At the HSE06 level, N incorporated on the O sublattice neighboring a vacancy on the O sublattice in MgO (0 charge state, S = 1/2, near-C2v symmetry) shows a total magnesium spin population of 0.74 electrons, a total nitrogen spin population of 0.05 electrons and a total oxygen spin population of 0.20 electrons.